Simulation summary

With HSE, we obtain for the magnesium mercury beryllium selenide MgHg₂Be₂Se₅ (I4̄m2) a lattice parameter along the a axis of 3.974 Å, a c-axis lattice parameter of 29.59 Å, a mass per unit volume of 5.959 g cm⁻³ and a mean nearest-neighbour (NN) spacing of 2.438 Å.